{"compound": "Lu2Rh9B6", "space_group": "P6/mmm", "method": "r2SCAN", "net magnetic moment [μB per atom]": 0.00}
{"compound": "RaGe2O5", "space_group": "Cmce", "method": "HSE06", "least vertical distance from the electrons' band to the next, near its edge, in HSE06, up to 5 eV [eV]": 0.54}
{"compound": "HfSe2Br2(1 0 1) slab", "space_group": "#12", "method": "r2SCAN+rVV10", "surface energy [J/m²]": 0.25}
{"compound": "rocksalt scandium monoantimonide", "space_group": "#225", "method": "r2SCAN+rVV10", "density [g/cm³]": 5.50, "energy above competing phases [meV/atom]": -199, "cohesive energy [eV/atom]": 4.64, "states at Fermi level [per eV per atom]": 0.15, "experiment": "cohesive energy 774 kJ/mol (heats of formation)"}
{"compound": "HgCd4S5", "space_group": "#82", "method": "the study of doping limits (r2SCAN+rVV10, against HSE06's band edges)", "p-type doping limit above the valence-band top [eV]": 0.19, "n-type doping limit below the conduction-band bottom [eV]": -0.43}
{"compound": "RbNa2NbO4", "space_group": "I-42m", "method": "r2SCAN", "depth of the self-trapped hole's level [eV]": 1.44, "hole self-trapping energy [eV]": 0.58, "depth of the level of a hole self-trapped on O [eV]": 1.44}
{"compound": "HfPd6Sn", "space_group": "#123", "system": "interstitial He atom", "method": "r2SCAN", "change of the cell's net moment with one He atom added [μB]": 0.00}
{"compound": "La2Co", "space_group": "#12", "system": "interstitial F atom", "method": "r2SCAN+rVV10", "remark": "with a doubt in its output", "binding energy of one added F atom [eV]": 5.74}
{"compound": "Li4Ca2MgSi2N6", "space_group": "#12", "method": "r2SCAN+rVV10", "bulk modulus [GPa]": 112}
{"compound": "Ti5TaC5", "space_group": "#12", "method": "PBEsol", "density [g/cm³]": 6.59, "energy above competing phases [meV/atom]": 24, "states at Fermi level [per eV per atom]": 0.35}
{"compound": "LaTeCl", "space_group": "#62", "method": "r2SCAN+rVV10", "density [g/cm³]": 5.92, "energy above competing phases [meV/atom]": -28, "cohesive energy [eV/atom]": 5.05}
{"compound": "Y3ZnN", "space_group": "#221", "method": "r2SCAN", "density [g/cm³]": 5.31, "energy above competing phases [meV/atom]": 54, "cohesive energy [eV/atom]": 4.65, "states at Fermi level [per eV per atom]": 0.47}